compound  symmetry  theory  bulk modulus [GPa]
hexagonal Ga₂Zr  P6₃/mmc, #194  DFT (r2SCAN)  122
tetragonal SnTi₂O₆  I4₁/amd, #141  r2SCAN+U  189
monoclinic WTaY₃La₂O₁₂  C2, #5  DFT (r2SCAN)  157
monoclinic BiCa₂SbO₆  P2₁/c, #14  DFT (r2SCAN)  137
rhombohedral In₂Zn₃O₆  R3m, #160  DFT (r2SCAN)  151
rhombohedral ScSiTe₃  R-3, #148  r2SCAN+rVV10  26
cubic Pd₆YNaB  F-43m, #216  DFT (r2SCAN)  135
tetragonal IrCo₅Ta₂  P4/mmm, #123  DFT (r2SCAN)  258